DFT results

| Compound | Space group | System | Method | Remark | Result |
|---|---|---|---|---|---|
| TbPo | Fm-3m, no. 225 | - | r2SCAN meta-GGA | - | magnetic moment 2.9 μB/atom |
| SrCaPtAl | R3m | - | DFT (PBEsol) | - | formation energy -0.6 eV/atom |
| SrCaAu2Zn2 | P-3m1 | (11-20) surface, 9.0 Å film | DFT-LDA | - | density of states within about 0.2 eV of the Fermi energy 0.503 states/eV per atom |
| aluminum(III) oxide(100) surface | Cmc21, no. 36 | 9.7 Å film | HSE06 hybrid DFT | - | E_vac − E_VBM 9.8 eV |
| Nb3Te4 | P63/m, no. 176 | Sc incorporated on the Nb sublattice, 5.56% Sc | r2SCAN meta-GGA | - | density of states within about 0.4 eV of the Fermi energy 0.393 states/eV per atom |
| HfPdCu | I4mm | (110) surface, 14.3 Å film | HSE06 hybrid DFT | doubtful | density of states within about 0.2 eV of the Fermi energy 0.349 states/eV per atom |
| HgNaCsS2 | C2/m, no. 12 | neutral Na self-interstitial, 30-atom cell, from the pure elements | HSE06 hybrid DFT | doubtful: it includes the strain energy of another functional's geometry | defect formation enthalpy ΔHf 1.1 eV |
| GaAlIr2Ba4 | Pm, no. 6 | - | HSE06 hybrid DFT | - | computed bandgap energy 0.0 eV |
| BiCd2SbO6 | R3, no. 146 | - | DFT (PBEsol) | - | hole conductivity effective mass (directional harmonic mean) 2.200 m_0; isotropic shear modulus μ (Hill approximation) 38.58 GPa; isotropic Young's modulus in the Voigt–Reuss–Hill (VRH) scheme 104.4 GPa; elastic constant C11 216.1 GPa; elastic constant C12 129.5 GPa; elastic constant C13 77.06 GPa |
| ordered GaP0.625As0.375 | P1, no. 1 | neutral P-on-As antisite defect (site 2 of 3), 32-atom cell, from the pure elements | PET-OMat-S (machine-learned potential) | - | defect formation enthalpy ΔHf -0.2 eV |
| YAgSe2 | P-3m1 | (11-20) surface, 8.0 Å film | r2SCAN meta-GGA | - | E_vac − E_VBM 5.5 eV |
| SnRu5Ti4(101) surface | P4/mmm, no. 123 | 9.0 Å film | vdW-DF3-opt1 | - | work function 4.0 eV |
| In5NP2Sb2(11-20) surface | R3m, no. 160 | 4.2 Å film | HSEsol | doubtful: this k-mesh is coarse for a metal | E_vac − E_CBM 3.5 eV |
| Sn4Ni2Ca3 | C2/m, no. 12 | Al incorporated on the Sn sublattice (9-fold site), 1 in 16 | r2SCAN meta-GGA | - | density of states within about 0.4 eV of the Fermi energy 0.488 states/eV per atom |
| In6P4AsSb | C2, no. 5 | neutral P vacancy defect (site 1 of 4), 36-atom cell, from the pure elements | HSE06 hybrid DFT | doubtful: it includes the strain energy of another functional's geometry | defect formation enthalpy ΔHf 2.8 eV |
| Sn5CdSe6 | C2/m, no. 12 | - | DFT (PBEsol) | - | atomic volume 26 Å^3/atom |
| Ba2SeS3 | P1 | - | DFT (PBEsol) | - | formation energy -1.5 eV/atom |
| InAu5PdSb | Amm2, no. 38 | - | HSE06 hybrid DFT | - | density of states within about 0.4 eV of the Fermi energy 0.283 states/eV per atom; mixing energy relative to Pd6InSb and Au6InSb in the P-6m2 structure -20.71 meV per atom |
| CuGe2As3(010) surface | Imm2, no. 44 | 5.9 Å film | HISS+SOC | - | work function 5.3 eV |
| GaRuHf(10-10) surface | P-62m, no. 189 | 18.2 Å film | TASK | - | density of states within about 0.2 eV of the Fermi energy 0.409 states/eV per atom |
| Ga3In5P6Sb2 | Fmm2, no. 42 | neutral Cu at an interstitial site, 32-atom cell | vdW-DF | - | computed maximum bandgap in the neighbourhood of the Fermi energy 0.384 eV; computed energy gap between occupied and unoccupied states 0.000 eV |
| TiMg7H16 | Fm-3m, no. 225 | neutral Mg vacancy defect (site 2 of 2), 24-atom cell | HSE06 hybrid DFT | doubtful | spin polarisation near the Fermi level 8.67 % |
| Nb4Ta3(110) surface | I4/mmm, no. 139 | 7.0 Å film | HSE06 hybrid DFT | - | computed bandgap energy 0.0 eV |
| MnFe5CoNi | Immm | neutral Ni-on-Co antisite, 32-atom cell | r2SCAN meta-GGA | - | density of states within about 0.4 eV of the Fermi energy 0.714 states/eV per atom; spin polarisation near the Fermi level -51.62 %; M_tot per cell 77.89 μ_B; maximum local spin moment 3.001 μ_B |
| CaMgIn | P-62m | (10-10) surface, 20.7 Å film | vdW-DF2 | - | computed bandgap energy 0.0 eV |
| Pt3TeS5 | Cm, no. 8 | free-standing 2D crystal, 1 layer | r²SCAN+D3(BJ) | - | avg. NN distance rNN 2.409 Å; height difference Δz between the highest and lowest atoms 2.913 Å; unit-cell parameter a 3.588 Å; b-axis lattice constant 18.65 Å |
| Co3IrSc2 | R-3m, no. 166 | neutral Sc-on-Ir antisite defect, 24-atom cell | DFT (PBEsol) | - | density of states within about 0.4 eV of the Fermi energy 1.187 states/eV per atom |
| AuAgRh2Ba4N2 | I4/mmm, no. 139 | - | DFT (PBEsol) | - | atomic volume 24 Å^3/atom |
| Ga7Ag | Fm-3m, no. 225 | neutral Ag-on-Ga antisite defect (next to 2 Ag and 10 Ga), 32-atom cell | DFT (PBEsol) | doubtful | density of states within about 0.4 eV of the Fermi energy 0.359 states/eV per atom |
| RhAg2F8 | C2/m | (100) surface, 14.5 Å film | HISS | - | maximum local spin moment 0.744 μ_B |
| Cr2Hf3N5(001) surface | I4/mmm, no. 139 | 10.9 Å film | r²SCAN+rVV10 | - | surface energy 1.4 J m-2 |
| Al3GaInO8 | Cm, no. 8 | - | DFT (PBEsol) | - | density of states within about 0.4 eV of the Fermi energy 0.417 states/eV per atom |